Computed values

Calculations on AgFrPuSe$_3$ (Cmcm) with r2SCAN+rVV10 yield an average Bader volume per Fr atom of 41.3 Å^3, an average Bader volume per Ag atom of 20.7 Å^3, an average Bader volume per Pu atom of 20.0 Å^3 and an average Bader volume per Se atom of 33.9 Å^3.
With r²SCAN, we obtain for Sc11Ir4Al9 (Cmmm) an average Bader volume per Sc atom of 11.7 Å^3, an average Bader volume per Ir atom of 28.8 Å^3 and an average Bader volume per Al atom of 22.8 Å^3.
Calculations on PuSeS (P21/c) with r²SCAN yield an average Bader volume per Pu atom of 19.8 Å^3, an average Bader volume per Se atom of 22.5 Å^3 and an average Bader volume per S atom of 25.1 Å^3.
With r2SCAN+rVV10, we obtain for Au2SeBr3 (P-1) an average Bader volume per Au atom of 23.0 Å^3, an average Bader volume per Se atom of 22.4 Å^3 and an average Bader volume per Br atom of 32.8 Å^3.
Calculations on KO$_2$PaSe (P4mm) with r²SCAN yield an average Bader volume per K atom of 18.7 Å^3, an average Bader volume per Pa atom of 17.7 Å^3, an average Bader volume per O atom of 16.9 Å^3 and an average Bader volume per Se atom of 35.7 Å^3.
With r2SCAN+U+rVV10, we obtain for C7H13FeNO9 (P-1) an average Bader volume per N atom of 13.2 Å^3, an average Bader volume per H atom of 2.7 Å^3, an average Bader volume per Fe atom of 9.7 Å^3, an average Bader volume per C atom of 8.1 Å^3 and an average Bader volume per O atom of 16.6 Å^3.
Calculations on Ca$_3$InZn$_3$ (C2/m) with r²SCAN yield an average Bader volume per Ca atom of 16.6 Å^3, an average Bader volume per Zn atom of 32.2 Å^3 and an average Bader volume per In atom of 31.4 Å^3.
Calculations on orthorhombic Ho$_{2}$FeC$_{4}$ (Ibam, orthorhombic) with r²SCAN yield an average Bader volume per Ho atom of 14.2 Å^3, an average Bader volume per Fe atom of 11.2 Å^3 and an average Bader volume per C atom of 12.1 Å^3.
With r²SCAN, we obtain for As$_2$FeIrSr (I$\bar{4}$m2) an average Bader volume per Sr atom of 19.1 Å^3, an average Bader volume per Fe atom of 12.1 Å^3, an average Bader volume per Ir atom of 22.1 Å^3 and an average Bader volume per As atom of 23.1 Å^3.
With r2SCAN+U+rVV10, we obtain for Cl$_6$InMn$_2$Tl (C2/c) an average Bader volume per Tl atom of 30.2 Å^3, an average Bader volume per Mn atom of 14.3 Å^3, an average Bader volume per In atom of 28.4 Å^3 and an average Bader volume per Cl atom of 32.7 Å^3.
Calculations on CsBePaS4 (P21/m) with r2SCAN+rVV10 yield an average Bader volume per Cs atom of 36.6 Å^3, an average Bader volume per Be atom of 1.9 Å^3, an average Bader volume per Pa atom of 18.5 Å^3 and an average Bader volume per S atom of 28.7 Å^3.
Calculations on La$_2$MnS$_5$Sc (Cmc2$_1$) with r²SCAN yield an average Bader volume per La atom of 21.0 Å^3, an average Bader volume per Mn atom of 12.4 Å^3, an average Bader volume per Sc atom of 10.6 Å^3 and an average Bader volume per S atom of 26.1 Å^3.
Calculations on C$_3$Ga$_2$Ti$_5$ (R$\bar{3}$m) with r²SCAN yield an average Bader volume per Ti atom of 9.3 Å^3, an average Bader volume per Ga atom of 22.1 Å^3 and an average Bader volume per C atom of 12.9 Å^3.
Calculations on YbRu (Pm-3m) with r²SCAN yield an average Bader volume per Yb atom of 14.2 Å^3 and an average Bader volume per Ru atom of 22.8 Å^3.
Calculations on Lu$_2$MgS$_4$ thiospinel with r²SCAN yield an average Bader volume per Lu atom of 13.6 Å^3, an average Bader volume per Mg atom of 6.7 Å^3 and an average Bader volume per S atom of 32.5 Å^3.
With r²SCAN, we obtain for B$_2$CCeIr$_2$ (I4/mmm) an average Bader volume per Ce atom of 17.6 Å^3, an average Bader volume per Ir atom of 17.5 Å^3, an average Bader volume per B atom of 4.9 Å^3 and an average Bader volume per C atom of 13.9 Å^3.
With r²SCAN, we obtain for sodalite-type Be$_3$BrLi$_4$O$_{12}$P$_3$ an average Bader volume per Li atom of 3.3 Å^3, an average Bader volume per Be atom of 1.3 Å^3, an average Bader volume per P atom of 2.7 Å^3, an average Bader volume per O atom of 16.0 Å^3 and an average Bader volume per Br atom of 45.1 Å^3.
With r²SCAN, we obtain for La$_2$Na$_3$S$_6$Y (C2/m) an average Bader volume per Na atom of 9.7 Å^3, an average Bader volume per La atom of 21.0 Å^3, an average Bader volume per Y atom of 14.7 Å^3 and an average Bader volume per S atom of 34.9 Å^3.
Calculations on PSe (C2/m) with r2SCAN+rVV10 yield an average Bader volume per P atom of 23.2 Å^3 and an average Bader volume per Se atom of 30.2 Å^3.
Calculations on Al$_2$CrIr$_2$NiZr$_2$ (P$\bar{4}$m2) with r²SCAN yield an average Bader volume per Zr atom of 12.5 Å^3, an average Bader volume per Cr atom of 13.6 Å^3, an average Bader volume per Ni atom of 14.8 Å^3, an average Bader volume per Ir atom of 27.4 Å^3 and an average Bader volume per Al atom of 8.2 Å^3.
With r²SCAN, we obtain for Cu$_2$Ga$_2$YZr (P$\bar{6}$m2) an average Bader volume per Y atom of 16.4 Å^3, an average Bader volume per Zr atom of 14.5 Å^3, an average Bader volume per Cu atom of 17.8 Å^3 and an average Bader volume per Ga atom of 20.4 Å^3.
Calculations on GaMg$_2$Rh$_2$Sc$_5$ (P4/mbm) with r²SCAN yield an average Bader volume per Sc atom of 13.5 Å^3, an average Bader volume per Mg atom of 17.2 Å^3, an average Bader volume per Rh atom of 36.5 Å^3 and an average Bader volume per Ga atom of 34.3 Å^3.
With r²SCAN, we obtain for SrRuSn4 (I4/mcm) an average Bader volume per Sr atom of 21.3 Å^3, an average Bader volume per Ru atom of 20.9 Å^3 and an average Bader volume per Sn atom of 29.6 Å^3.
With r²SCAN, we obtain for Tb5Ga3 (I4/mcm) an average Bader volume per Tb atom of 22.1 Å^3 and an average Bader volume per Ga atom of 32.1 Å^3.
With r2SCAN+rVV10, we obtain for BaCl$_4$H$_2$ (Fddd) an average Bader volume per Ba atom of 26.1 Å^3, an average Bader volume per H atom of 2.7 Å^3 and an average Bader volume per Cl atom of 33.8 Å^3.
With r²SCAN, we obtain for Bi$_2$MgO$_5$ (P2$_1$/c) an average Bader volume per Bi atom of 17.1 Å^3, an average Bader volume per Mg atom of 5.0 Å^3 and an average Bader volume per O atom of 15.6 Å^3.
Calculations on CaRb$_2$S$_4$Th (P2/m) with r2SCAN+rVV10 yield an average Bader volume per Rb atom of 27.9 Å^3, an average Bader volume per Ca atom of 13.7 Å^3, an average Bader volume per Th atom of 21.1 Å^3 and an average Bader volume per S atom of 34.8 Å^3.
Calculations on Al$_3$Au$_5$Ca$_2$ (Cmc2$_1$) with r²SCAN yield an average Bader volume per Ca atom of 12.9 Å^3, an average Bader volume per Au atom of 28.3 Å^3 and an average Bader volume per Al atom of 9.6 Å^3.
With r²SCAN, we obtain for B$_8$Fe$_3$Ta$_7$ (P6/mmm) an average Bader volume per Ta atom of 12.1 Å^3, an average Bader volume per Fe atom of 11.4 Å^3 and an average Bader volume per B atom of 9.6 Å^3.
Calculations on F$_2$O$_4$V$_3$ (P$\bar{1}$) with r2SCAN+U yield an average Bader volume per V atom of 7.7 Å^3, an average Bader volume per O atom of 12.4 Å^3 and an average Bader volume per F atom of 11.4 Å^3.
With r²SCAN, we obtain for CoNi$_{15}$ (P4/mmm) an average Bader volume per Co atom of 10.3 Å^3 and an average Bader volume per Ni atom of 10.6 Å^3.
With r2SCAN+rVV10, we obtain for Ni$_2$SbSe$_3$ (R$\bar{3}$m) an average Bader volume per Ni atom of 11.0 Å^3, an average Bader volume per Sb atom of 25.7 Å^3 and an average Bader volume per Se atom of 22.9 Å^3.